Calculated properties

Experimentally, unstrained CdTe (zincblende, F-43m) has a Poisson's ratio of 0.41 and a longitudinal speed of sound of 3.4 km/s (300 K). Calculations on cinnabar CdTe (P3_121) (on the lattice of HgTe) with PBEsol (remark: doubtful) yield a C11 of 53.38 GPa, a C12 of 18.61 GPa, a C13 of 30.56 GPa, a C33 of 67.50 GPa, a Poisson's ratio (Voigt–Reuss–Hill average) of 0.292 and a polycrystalline P-wave velocity of 2.988 km s⁻¹. Calculations on Ge2ScSbTe5 (Cm) with PBEsol yield a theoretical band gap of 0.27 eV. With PBEsol, we obtain for SrHf5 (P2/m) (+0.75% uniaxial strain along [010]) a cell volume per atom of 24.1 A^3/atom. Calculations on WO2 (Pa-3) (on the lattice of SnO2) with PET-OMAD-S (machine-learned potential) yield a polycrystalline P-wave velocity of 4.765 km s⁻¹, a transverse sound velocity v_t of the polycrystalline aggregate of 1.529 km s⁻¹ and an elastic Debye temperature θ_D of 232.1 K. With PBE+D3(BJ), we obtain for 2H-SnS2 (+0.75% shear strain between [11-20] and [0001]) a nearest-neighbor distance averaged over all atoms of 2.582 Å, a minimum first-shell distance around S of 2.582 Å and a maximum first-shell bond length around sulfur of 2.585 Å. In the lab, unstrained TiN (rock-salt (B1), Fm-3m) shows a band gap of 0 eV (a metal, no gap). Calculations on osbornite (TiN) (+0.8% uniaxial strain along [111]) with r2SCAN yield a theoretical band gap of 0.00 eV. With PBE, we obtain for an atomically thin sheet of InGaS2 (on the lattice of InGaSe2) an electron affinity (EA) of 5.14 eV. Calculations on KLaZr2O6 (I-42m) (+2.4% biaxial strain in the (001) plane) with r2SCAN yield a lattice parameter a of 5.884 Å, a c-axis length of 8.296 Å, a density ρ of 5.277 g/cm3, a nearest-neighbor distance averaged over all atoms of 2.212 Å, a minimum first-shell distance around Zr of 2.074 Å and a maximum first-shell bond length around zirconium of 2.141 Å. Calculations on chalcopyrite BeSiN2 (I-42d) (-1.6% uniaxial strain along [001]) with PBEsol (remark: without LO-TO splitting) yield a highest optical phonon frequency at Γ of 888 1/cm. With PBE, we obtain for AlN (Fm-3m) (-2% biaxial strain in the (001) plane) a strain energy per atom of 10.59 meV/atom and a half-trace of the in-plane stress tensor (compression negative) of -10.39 GPa. Calculations on ScCu3Se3 (R-3) (at 10 GPa) with r2SCAN yield a theoretical minimum direct band gap of 1.125 eV. In the lab, unstrained Nb3Te4 (Nb3Te4 type, P63/m) shows a band gap of 0 eV (a metal, no gap). With WC, we obtain for Nb3Te4 (P6_3/m) (-3% uniaxial strain along [1-100]) a theoretical band gap of 0.00 eV.